* C10H11NO4S (space group P-1): r2SCAN+rVV10 field gradient Vzz (N) -2.55 ×10²¹ V/m², field gradient's asymmetry (N) 0.01, quadrupole coupling size (N) 1.26 MHz, highest NQR line (N) 0.948 MHz, field gradient Vzz (S) -27.7 ×10²¹ V/m², field gradient's asymmetry (S) 0.54
* VMn4Ga (space group C2/m): r2SCAN nearest neighbours (Mn–Mn) 2.60 Å, nearest neighbours (V–Mn) 2.63 Å, nearest neighbours (Mn–Ga) 2.67 Å